{"compound": "rhombohedral Na4RuH6", "space_group": "R-3c, #167", "system": "300 K", "method": "r²SCAN", "cutoff frequency for 50% of the phonon heat transport in 100 nm grains [1/cm]": 64, "cutoff frequency for 90% of the phonon heat transport in 100 nm grains [1/cm]": 166}
{"compound": "Sr3Ga2P4", "space_group": "Pnnm", "system": "electrons", "method": "HSE06+SOC", "maximum S²σ/τ at 300 K [×10¹⁰ W/(m K² s)]": 11, "maximum S²σ/τ at 600 K [×10¹⁰ W/(m K² s)]": 24, "maximum S²σ/τ at 900 K [×10¹⁰ W/(m K² s)]": 35}